When a (101) slab of cupric oxide (P42/mmc, No. 131) (10.2 Å film) is calculated with PBE+D3(BJ) (remark: doubtful: it includes the strain energy of another functional's geometry), the surface energy is 1.0 J/m². We ran r²SCAN on a neutral fluorine-site vacancy (site 1 of 3) in indium(I) tetrafluoroborate (Pnma, No. 62) (24-atom cell) and found that its net spin moment of the cell is 0.998 μB and its largest spin moment on one atom is 0.219 μB. When a freestanding sheet of Sn4S4TeSe3 is calculated with LDA (remark: doubtful), the electron affinity is 5.2 eV. When neutral antimony on the titanium site in titanium diantimonide (I4/mcm, No. 140) (24-atom cell, Sb-rich) is calculated with PBE (remark: doubtful: it includes the strain energy of another functional's geometry), the formation energy is 2.1 eV.